Calculated properties

Compound; System; Theory; Remark; Quadrupole coupling C_Q of ¹¹⁵In [MHz]
melt-quenched amorphous InGaZnO4 (quench rate 270 K/ps); "In atom (bonded to 5 O; to 6 O without the defect; 2.70 Å from the defect) at interstitial H (charge +1; as a hydroxyl; nearest metals Zn at 2.4 Å, Zn at 2.5 Å, Zn at 2.6 Å, Ga at 2.6 Å and In at 2.6 Å)"; LAK on r2SCAN geometries; "such values missed their lab check, which had only other elements; a learned potential made the glass"; -208